DFT results

Within B3LYP-D4/C-PCM, the second transition state in the aqueous cleavage of the Nb-N bond of NbO(OH)2-NHNbO(OH)2 (a cluster model of the oxidised surface of a nitride of Nb) by F⁻ (3 further explicit waters, etchant at 1 mol/L, a path on which the metal first binds the new group; at this point: Nb-N breaks) (remark: the vibrations don't confirm a saddle) is found to have a Nb-N distance (bond to the leaving group) of 3.730 Å. Within B2GP-PLYP-D3(BJ)//ωB97X-D3(BJ), the gas-phase dissociation InMe2(OSiH3) → InMe2 + SiH3O (remark: not checked against measurements) is found to have a bond dissociation energy at 0 K of 4.37 eV. the first transition state in the aqueous cleavage of the Si-O bond of Si-OH at a corner of the cage Si4O6, whose other corners bear H (a cluster model of SiO2) by H3PO4 (3 further explicit waters, etchant at 1 mol/L, associative path; at this point: Si-O forms) was studied in ωB97M-V/SMD//B3LYP-D4, where its Si-O Wiberg bond order (bond to the leaving group) equals 0.82, its intrinsic atomic orbital charge on the central Si equals 1.89 e, its intrinsic atomic orbital charge on the leaving O equals -0.88 e and its Si-O Wiberg bond order (forming bond) equals 0.18. Within ωB97M-V//ωB97X-D3(BJ), gaseous FeOBr (name: bromooxoiron) is found to have a change in the anion's energy on relaxing from the neutral's geometry of -0.07 eV. Within LAK on r2SCAN geometries, a Ga atom (bonded to 5 O; 2.33 Å from the defect) at an O vacancy holding one H (charge +1; as H on metal; the missing O was bonded to 3 Ga; nearest metals Ga at 1.9 Å, Ga at 2.2 Å, Ga at 2.3 Å, Ga at 3.3 Å and Ga at 3.7 Å) in Ga2O3 (amorphous) (remark: such values missed their lab check; a learned potential made the glass; the sign means little, as η is near 1) is found to have a quadrupole coupling C_Q of ⁷¹Ga of 26.3 MHz. A P-for-Sn substitution in rutile SnO2 in P4_2/mnm (charge +1, no free-carrier scattering, averaged over directions) was studied in PBEsol (partly with r2SCAN force constants) + T-matrix and Boltzmann transport (remark: the same calculation in r2SCAN missed its lab check on dopants that give free carriers; the defect's scattering is probably a little low), where its threshold defect concentration (lowering the lattice thermal conductivity at 300 K by 10%) equals 3.3e+19 cm⁻³ and its threshold defect concentration (lowering the lattice thermal conductivity at 300 K by 50%) equals 5e+20 cm⁻³. Within ωB97M-V//PBE0-D3(BJ), the gas-phase reaction InCl2(NMe2) → InCl2 + NMe2 (remark: not checked against measurements) is found to have a bond dissociation enthalpy at 298 K of 231.7 kJ/mol, a Gibbs energy of reaction at 298 K and 1 bar of 177 kJ/mol, a Gibbs energy of reaction at 500 K and 1 bar of 138 kJ/mol and a Gibbs energy of reaction at 700 K and 1 bar of 100 kJ/mol. a parallel bilayer of MgCl2 on H-MoTe2 in AbA BcA stacking (sites lettered from the bottom, anions in capitals, strained to a common lattice) was studied in rev-vdW-DF2 (remark: not checked against measurements), where its computed band gap equals 1.07 eV. Within r2SCAN+rVV10, PEt3 adsorbed on α-cristobalite SiO2(101) with 4.9 single silanols per nm² (coverage 0.61 per nm², intact) is found to have a shortest nonbonded distance from adsorbate P to surface H of 2.15 Å and a largest change in P-C bond length on adsorption of -0.017 Å. Within harmonic transition-state theory on RPBE//rev-vdW-DF2, the dissociation of adsorbed Al(CH3)Cl into adsorbed Al(CH3) and Cl on W(110) (remark: a bond is so stretched that an adsorbate may be little more than its pieces) is found to have a log10 of the forward rate constant in s⁻¹ (200 °C) of 12.3, a log10 of the forward rate constant in s⁻¹ (300 °C) of 12.3 and a log10 of the forward rate constant in s⁻¹ (400 °C) of 12.3. Within HSE06, an O vacancy in amorphous InGaZnO4 of low density (5.24 g/cm³) (remark: a learned potential made the glass; probably too shallow; leaves out levels buried in the valence band) is found to have a standard deviation over sites of the filled Kohn-Sham defect level (charge 0) of 0.25 eV. the gas-phase EI fragmentation B2(OH)4 + e⁻ → [HOB(OH)B(O)OH]⁺ (rearrangement ion) + H + 2e⁻ (parent molecule: tetrahydroxydiboron) was studied in PBE0-D3(BJ)//ωB97X-D3(BJ) (remark: not checked against measurements), where its thermochemical threshold energy at 0 K equals 9.44 eV.